## rhombohedral RbLiTlSb in R3m, #160
DFT-HSE06 results
calculated band gap: 0.73 eV

## tetragonal La₄Fe₂Zn₂BC in I4/mmm, #139
DFT-PBEsol results
DOS within ~0.2 eV of E_F: 0.894 states/eV per atom
spin polarisation near the Fermi level: -16.68 %
maximum atom-resolved spin moment: 0.466 μ_B

## triclinic LiI₂ in P-1, #2
DFT-HSE06 results
calculated minimum vertical band gap: 2.421 eV

## triclinic Cd₂Zn₄Se₄STe in P1, #1
r2SCAN+D3(BJ)-ATM results
calculated band gap: 1.63 eV

## CdMgPtSb in F-43m
DFT-r2SCAN results
calculated band gap: 0.00 eV

## tetragonal YScPt in P4/nmm, #129
PET-OMat-S (machine-learned potential) results
lowest optical-branch frequency at the BZ center (negative for an imaginary mode): 45.24 cm⁻¹

## trigonal BiTeF in P3m1, #156
HSE06+D3 results
calculated band gap: 1.73 eV

## rhombohedral Sc₂SiTe in R-3m, #166
DFT-HSE06 results
DOS within ~0.2 eV of E_F: 0.117 states/eV per atom
Voigt–Reuss–Hill shear modulus: 45.29 GPa
E_Hill: 112.4 GPa
elastic constant C11: 129.4 GPa
elastic constant C12: 39.83 GPa
elastic constant C13: 47.66 GPa

## trigonal MgYNi₂Ga₂ in P-3m1, #164
r2SCAN+rVV10 results
atomic volume: 16.4 Å^3/atom

## rhombohedral Hg₆ZnS₂Se₅ in R3m, #160
Stillinger-Weber (force field) results
bulk modulus K: 58 GPa

## orthorhombic BaSi₆N₈O in Imm2, #44, at 9 GPa
DFT-r2SCAN results
static dielectric constant ε_0: 10.9

## trigonal TiMoS₂Te₂ in P3m1, #156
r2SCAN+D3(BJ) results
lowest optical-branch frequency at the BZ center (negative for an imaginary mode): 24.76 cm⁻¹